Computed values

When Y5As4P (I4/m) is calculated with r2SCAN, the unscreened Drude plasma frequency ħω_p is 1.74 eV, the energy of the lowest-lying plasmon is 10.87 eV, the solar absorptivity of the opaque material is 63 %, the T_vis of a 10 nm film is 40 %, the width of the hyperbolic frequency range is 0.00 eV and the interband ε_2 averaged over 800–2500 nm is 5.8. When Zr2Ni3Al5 (Cmc2_1, no. 36) is calculated with r2SCAN, the unscreened Drude plasma frequency ħω_p is 3.11 eV, the lowest bare plasma energy over all polarisations is 1.50 eV, the energy of the lowest-lying plasmon is 17.09 eV, the solar absorptivity of the opaque material is 45 %, the T_vis of a 10 nm film is 25 % and the width of the hyperbolic frequency range is 0.00 eV. When Nb4Au2CN (P-3m1, no. 164) is calculated with r2SCAN, the unscreened Drude plasma frequency ħω_p is 4.48 eV, the lowest bare plasma energy over all polarisations is 3.94 eV, the energy of the lowest-lying plasmon is 15.78 eV, the solar absorptivity of the opaque material is 42 %, the T_vis of a 10 nm film is 19 % and the width of the hyperbolic frequency range is 0.00 eV. When BaFeSi3 (I4mm, no. 107) is calculated with r2SCAN, the unscreened Drude plasma frequency ħω_p is 4.09 eV, the lowest bare plasma energy over all polarisations is 2.91 eV, the energy of the lowest-lying plasmon is 14.13 eV, the solar absorptivity of the opaque material is 44 %, the T_vis of a 10 nm film is 29 % and the width of the hyperbolic frequency range is 0.00 eV. When La2NiPd3Al4 (P-4m2) is calculated with r2SCAN, the unscreened Drude plasma frequency ħω_p is 4.15 eV, the lowest bare plasma energy over all polarisations is 2.73 eV, the energy of the lowest-lying plasmon is 12.73 eV, the −ε_1/ε_2 at 633 nm is 0.69, the solar absorptivity of the opaque material is 35 % and the T_vis of a 10 nm film is 36 %. We ran r2SCAN on Hf3Pd2ZnAl3 (P-62m, no. 189) and found that its unscreened Drude plasma frequency ħω_p is 3.02 eV, its lowest bare plasma energy over all polarisations is 2.30 eV, its energy of the lowest-lying plasmon is 15.68 eV, its −ε_1/ε_2 at 633 nm is 0.13, its solar absorptivity of the opaque material is 40 % and its T_vis of a 10 nm film is 20 %. We ran r2SCAN on Rh5CuAl4 (P4/mmm, no. 123) and found that its unscreened Drude plasma frequency ħω_p is 4.24 eV, its lowest bare plasma energy over all polarisations is 3.62 eV, its energy of the lowest-lying plasmon is 19.70 eV, its −ε_1/ε_2 at 633 nm is 0.12, its solar absorptivity of the opaque material is 43 % and its T_vis of a 10 nm film is 28 %. When Nb5Ir7 (Pmm2) is calculated with r2SCAN, the unscreened Drude plasma frequency ħω_p is 4.92 eV, the lowest bare plasma energy over all polarisations is 3.09 eV, the energy of the lowest-lying plasmon is 13.37 eV, the solar absorptivity of the opaque material is 35 %, the T_vis of a 10 nm film is 15 % and the width of the hyperbolic frequency range is 0.00 eV.